| formula | space group | system | theory | remark | isotropic ¹⁷⁷Hf hyperfine coupling a [MHz] | axial ¹⁷⁷Hf hyperfine coupling b (A∥ = a + 2b) [MHz] |
|---|---|---|---|---|---|---|
| HfO2 | Pca21 | La on Hf's site next to Mg on Hf's site, charge 0, spin 1/2, about C1 symmetry, nucleus: Hf with 7 O at 2.05 to 2.22 Å, 2.17 Å from the atom with the most spin | HSE | the electron may be partly the host's own; the isotropic part lacks core polarization | -16.8 | 0.50 |